Computed values

With HSE06, we obtain for the (110) surface plane of CuRu₂NbTa₂ (space group No. 99) (8.5 Å film) a work function of 4.44 eV.
Calculations on the (010) surface plane of WNb (space group No. 65) (6.8 Å film) with rMS-RPBEl yield a work function of 4.56 eV.